First-principles data

K<sub>2</sub>MgSnSe<sub>4</sub> (I-4, #82) was studied in r2SCAN, where its static dielectric constant equals 10.
GaAlP<sub>2</sub> (C2/m, #12) (at 1 GPa) was studied in r2SCAN (remark: doubtful), where its static dielectric constant equals 11.
Mg<sub>3</sub>HfTi<sub>2</sub>N<sub>6</sub> (C2/m, #12) was studied in PBEsol (remark: doubtful), where its static dielectric constant equals 404.
Ca<sub>3</sub>SnGe<sub>2</sub>Te<sub>6</sub> (P1, #1) was studied in PBEsol (remark: doubtful), where its static dielectric constant equals 49.